First-principles data

Formula	Space group	System	Functional	Remark	Result
Rh5Cd	P4/mmm, no. 123	under uniaxial strain of +1.2% in the [110] direction	r2SCAN+rVV10	-	theoretical band gap 0.0 eV
MgPbSi2Sb4	I-4, no. 82	-	AM05	doubtful: it relaxed to a cell whose proportions differ from the given one's by over 8%	volume 31 Å³/atom
ErSi2	P6/mmm, no. 191	-	PBEsol+SOC	not the ground state	theoretical band gap 0.0 eV
Ta2Te	P4/nmm	-	optB88-vdW	-	volume 22 Å³/atom